DFT results

Calculations on HfMgSb (P4/nmm) with r2SCAN meta-GGA yield a cell volume per atom of 23 Å3/atom.
With SevenNet-0 (machine-learned potential), we obtain for Ge$_{3}$Hf$_{3}$N$_{8}$ (R-3m) (biaxially strained by +3% in the (11-20) plane) a cell volume per atom of 12 Å3/atom.
With r2SCAN meta-GGA, we obtain for O$_{5}$Sc$_{2}$SeSr$_{3}$ (P4/mmm) a cell volume per atom of 17 Å3/atom.
With DFT (PBEsol), we obtain for CuLaYZn (F-43m) a cell volume per atom of 23 Å3/atom.
With MACE-MPA-0 (machine-learned potential), we obtain for ZrTaNb2N4 (Pmm2) a cell volume per atom of 11 Å3/atom.
With r2SCAN meta-GGA, we obtain for Al$_{2}$MoNi (Fm-3m) (biaxially strained by +1% in the (001) plane) a cell volume per atom of 14 Å3/atom.
Calculations on Hf$_{3}$Sn (Pm-3m) with HSE06 hybrid DFT yield a cell volume per atom of 22 Å3/atom.
With HSE06 hybrid DFT, we obtain for CdLa$_{2}$ (Cmcm) a cell volume per atom of 34 Å3/atom.